PET-OMat-S (machine-learned potential) gives Mn$_2$Lu$_2$O$_3$Se$_2$ (space group I4/mmm) (remark: not the ground state) a G$_{VRH}$ of 15.88 GPa, a polycrystalline Young's modulus (Hill) of 44.79 GPa, a second-order elastic constant C$_{11}$ of 181.0 GPa, a second-order elastic constant C$_{12}$ of 72.36 GPa, a second-order elastic constant C$_{13}$ of 52.47 GPa and a second-order elastic constant C$_{33}$ of 88.10 GPa.